Calculated properties

| formula | symmetry | method | result |
|---|---|---|---|
| La₂FeInO₆ | P2₁/c | r2SCAN+U | C11 270 GPa; C12 131 GPa; C13 125 GPa; C22 237 GPa; C23 118 GPa; C33 253 GPa |
| AgBeAsO₄ | I4̄ | r2SCAN shifted to the HSE06 gap | real part of the refractive index at 589 nm with the electric field perpendicular to c 1.79; nc(589 nm) 1.77 |